Calculated properties

r2SCAN on HSE06 geometries predicts that As on Si's site in β-Si3N4 [P63/m] (charge 0, spin 1/2, about Cs symmetry, nucleus: N with 3 Si at 1.72 to 1.74 Å, 4.52 Å from the atom with the most spin, mean of 2 alike) (remark: this charge is never the stable one) has a ¹⁴N nuclear quadrupole coupling constant of -2.08 MHz and a local spin population from Voronoi analysis of 0.013 electrons. r2SCAN on HSE06 geometries gives the (Al_{Ga} + N_{i}) complex in wurtzite gallium(III) nitride (charge 0, spin 1/2, about C1 symmetry, nucleus: N with 1 N at 1.36 Å, 1 Al at 1.85 Å and 1 Ga at 1.86 Å, part of the defect and with the most spin) a ¹⁴N nuclear quadrupole coupling constant of -4.15 MHz and a local spin population from Voronoi analysis of 0.558 electrons. DD-PBE0 on HSE06 geometries predicts that the (V_{N} + H_{i}) complex in wurtzite aluminum nitride (charge +1, spin 1/2, about C1 symmetry, nucleus: N with 4 Al at 1.86 to 1.89 Å, 1.86 Å from the atom with the most spin, mean of 2 alike) (remark: this charge is never the stable one; the sign means little, as η is near 1) has a ¹⁴N nuclear quadrupole coupling constant of 0.19 MHz. r2SCAN on HSE06 geometries predicts that V_{N} in h-boron nitride (at the measured lattice, charge 0, spin 1/2, about Cs symmetry, nucleus: N with 3 B at 1.44 to 1.45 Å, 4.38 Å from the atom with the most spin, mean of 2 alike) has a ¹⁴N nuclear quadrupole coupling constant of -0.03 MHz and a local spin population from Voronoi analysis of 0.009 electrons. r2SCAN on HSE06 geometries predicts that F on O's site next to a vacancy of N in Si2N2O [Cmc21] (charge +1, spin 1/2, about C1 symmetry, nucleus: N with 3 Si at 1.70 to 1.71 Å, 1.7 Å from the atom with the most spin) (remark: this charge is never the stable one) has a ¹⁴N nuclear quadrupole coupling constant of -2.16 MHz and a local spin population from Voronoi analysis of 0.044 electrons. r2SCAN on HSE06 geometries gives the (F_{C} + N_{C}) complex in 4H-silicon carbide [P6_3mc] (4H polytype, charge -1, spin 1/2, on the hexagonal site of C and the quasi-cubic site of C, about C1 symmetry, nucleus: N with 3 Si at 1.73 to 1.80 Å, part of the defect, 3.96 Å from the atom with the most spin) a ¹⁴N nuclear quadrupole coupling constant of -3.10 MHz and a local spin population from Voronoi analysis of 0.001 electrons. r2SCAN on HSE06 geometries predicts that the (N_{O} + H_{i}) complex in monoclinic hafnium dioxide [P2_1/c] (charge -1, spin 1/2, on the O site with 3 Hf at a mean 2.08 Å, about C1 symmetry, nucleus: N with 1 H at 1.03 Å and 3 Hf at 2.10 to 2.17 Å, part of the defect, 2.15 Å from the atom with the most spin) (remark: this charge is never the stable one) has a ¹⁴N nuclear quadrupole coupling constant of 2.87 MHz and a local spin population from Voronoi analysis of 0.005 electrons.